Calculated properties

Task: estimate the derived from strained cells' stresses (r2SCAN+rVV10) result for PbCsAs (P6$_3$mc, hexagonal).
Answer: speed of longitudinal sound 2.6 km/s